Computed values

Within r²SCAN+rVV10 on r²SCAN geometries, an extra Mo atom in amorphous GeSe2 (charge 0, mean over cells) (remark: not checked against measurements; a learned potential made the glass; an electronic state is unsure; the guest binds to a flaw of the glass in some cells; a lower path may be missing) is found to have a barrier to migrate 10 Å from its lowest site of 2.46 eV.
Within DD-PBE0 on HSE06 geometries, the Al–Al complex (AlSi–AlSi) in 4H-silicon carbide (4H polytype, charge 0, spin 1, on the quasi-cubic site of Si and the quasi-cubic site of Si, about Cs symmetry, nucleus: Si with 4 C at 1.83 to 1.90 Å, 1.83 Å from the atom with the most spin) (remark: the ground state is unsure; probably depends on the cell's size; the isotropic part lacks core polarization) is found to have an isotropic ²⁹Si hyperfine coupling a of 12.2 MHz and an axial ²⁹Si hyperfine coupling b (A∥ = a + 2b) of -0.11 MHz.
diffusion of the pair of substitutional Ge and a vacancy on Ru sites along the Σ3 (112)[1-10] symmetric tilt grain boundary in CsCl-type RuAl was studied in DFT (r2SCAN) (remark: not checked against measurements; the defect's lowest form includes an antisite, and might come apart; a path might leave an antisite behind), where its migration barrier (along [1-10]) equals 2.16 eV, its migration barrier (along [11-1]) equals 2.90 eV, its migration barrier in the easiest direction minus the bulk's equals -0.31 eV and its migration barrier in the easiest direction minus the bulk's, plus the segregation energy equals -1.33 eV.
The N interstitial (N_i) in monoclinic zirconium dioxide (P21/c) (spin state with total moment 1 μB for defect charge +2 and 0 μB for defect charge +1) was studied in DD-r²SCAN + one-dimensional multiphonon theory with HSE06 coupling (remark: the host also self-traps holes; depends on where the coupling is taken; such values missed their lab check badly, and real capture can be far faster), where its direct multiphonon capture cross-section at 300 K (hole capture at charge +1) equals 4e-17 cm².